Calculated properties

## CaPb3 (space group Pm-3m), r2SCAN structure
r²SCAN results
remark: the lattice has imaginary phonons at 295 K in one or more functionals
mean Fermi velocity vF: 9.80 ×10⁵ m/s

## Hf2 Hg1 (space group I4/mmm, no. 139), r2SCAN-optimized geometry
r2SCAN + SOC results
remark: the lattice has imaginary phonons at 295 K in one or more functionals
mean Fermi velocity vF: 4.62 ×10⁵ m/s

## AgAuCd2 (space group Fm-3m), r2SCAN structure
HSE06 results
remark: the lattice has imaginary phonons at 295 K in one or more functionals
mean Fermi velocity vF: 16.8 ×10⁵ m/s

## CoPtO2 delafossite, r2SCAN-optimized geometry
PBEsol results
mean Fermi velocity vF: 8.67 ×10⁵ m/s

## Pd13Ga5 (space group C2/m), r2SCAN structure, axes b < c < a
r2SCAN + SOC results
mean Fermi velocity vF: 5.89 ×10⁵ m/s

## Ni4 Sc1 Sn1 (space group F-43m, no. 216), r2SCAN-optimized geometry
LAK results
mean Fermi velocity vF: 2.87 ×10⁵ m/s

## antiperovskite Ni3InN, r2SCAN-optimized geometry
r²SCAN results
mean Fermi velocity vF: 3.86 ×10⁵ m/s

## ScAuSi (space group P-6m2), r2SCAN structure
r²SCAN results
mean Fermi velocity vF: 4.90 ×10⁵ m/s

## B1 La1 Pt2 (space group P6222, no. 180), r2SCAN-optimized geometry
r²SCAN results
mean Fermi velocity vF: 4.47 ×10⁵ m/s

## Lu1 Si1 (space group Cmcm, no. 63), DFT-r2SCAN optimised structure, c0 < a0 < b0
r2SCAN + SOC results
mean Fermi velocity vF: 5.87 ×10⁵ m/s

## Ag1 Mg1 Sb1 (space group F-43m, no. 216), r2SCAN-optimized geometry
r2SCAN + SOC results
remark: without dispersion, so weakly bound layers or chains may lie too far apart
mean Fermi velocity vF: 6.40 ×10⁵ m/s

## D019 WIr3, r2SCAN-optimized geometry
HSE06 results
mean Fermi velocity vF: 6.05 ×10⁵ m/s

## C1 Ru3 Sc1 (space group Pm-3m, no. 221), r2SCAN-optimized geometry
r2SCAN + SOC results
mean Fermi velocity vF: 4.93 ×10⁵ m/s

## Ca2Cu (space group Pnma), r2SCAN structure, axes b < a < c
PBEsol results
remark: without dispersion, so weakly bound layers or chains may lie too far apart
mean Fermi velocity vF: 4.29 ×10⁵ m/s

## Hg4 Pt1 (space group Im-3m, no. 229), r2SCAN-optimized geometry
PBEsol results
mean Fermi velocity vF: 6.94 ×10⁵ m/s

## ordered Mg0.5Zn0.5Ag (space group Fm-3m, no. 225), r2SCAN-optimized geometry
PBEsol results
mean Fermi velocity vF: 13.7 ×10⁵ m/s

## Cu3Au-type VIr3, r2SCAN-optimized geometry
r2SCAN + SOC results
mean Fermi velocity vF: 6.33 ×10⁵ m/s

## NiTe (space group R-3m), r2SCAN structure
r2SCAN + SOC results
remark: without dispersion, so weakly bound layers or chains may lie too far apart
mean Fermi velocity vF: 5.07 ×10⁵ m/s

## La4B2CI5 (space group C2/m), r2SCAN structure, axes b < c < a
r2SCAN + SOC results
remark: without dispersion, so weakly bound layers or chains may lie too far apart
mean Fermi velocity vF: 5.32 ×10⁵ m/s

## Ba2Pd5Ge4 (space group Cmce), r2SCAN structure, axes c < a < b
LAK results
mean Fermi velocity vF: 4.28 ×10⁵ m/s

## Ga2 Lu1 Pd1 (space group Cmcm, no. 63), structure optimized with r2SCAN, axes chosen so that b > c > a
HSE06 results
mean Fermi velocity vF: 7.92 ×10⁵ m/s

## Nb3 S6 Sn1 (space group P63/mcm, no. 193), r2SCAN-optimized geometry
r2SCAN + SOC results
mean Fermi velocity vF: 3.82 ×10⁵ m/s

## Na1 Sn5 (space group P-421m, no. 113), r2SCAN-optimized geometry
r²SCAN results
mean Fermi velocity vF: 11.9 ×10⁵ m/s

## Ta3Be2 (space group P4/mbm), r2SCAN structure
r²SCAN results
mean Fermi velocity vF: 4.41 ×10⁵ m/s

## Cu2 K1 Se2 (space group I4/mmm, no. 139), r2SCAN-optimized geometry
HSE06 results
mean Fermi velocity vF: 5.04 ×10⁵ m/s

## Ir2 Y5 (space group C2/c, no. 15), relaxed using the r2SCAN functional, b the shortest axis and a the longest
r2SCAN + SOC results
mean Fermi velocity vF: 1.56 ×10⁵ m/s

## Pd3As (space group I-4), r2SCAN structure
PBEsol results
mean Fermi velocity vF: 3.33 ×10⁵ m/s

## rocksalt YBi (space group Fm-3m, no. 225), r2SCAN-optimized geometry
r2SCAN + SOC results
remark: without dispersion, so weakly bound layers or chains may lie too far apart
mean Fermi velocity vF: 7.28 ×10⁵ m/s

## In2 Pt1 Sr1 (space group Cmcm, no. 63), structure optimized with r2SCAN, axes chosen so that b > c > a
r²SCAN results
mean Fermi velocity vF: 6.95 ×10⁵ m/s

## C14 TaCr2, r2SCAN-optimized geometry
LAK results
mean Fermi velocity vF: 3.04 ×10⁵ m/s

## Y3Ir (space group Pnma), r2SCAN structure, axes c < a < b
r2SCAN + SOC results
mean Fermi velocity vF: 1.33 ×10⁵ m/s

## fluorite-type PtAl2 (space group Fm-3m, no. 225), r2SCAN-optimized geometry
r2SCAN + SOC results
mean Fermi velocity vF: 10.4 ×10⁵ m/s